With DFT-HSE06, we obtain for YAl(110) (space group Pm$\bar{3}$m, no. 221) (7.6 Å thin film) a theoretical band gap of 0.00 eV.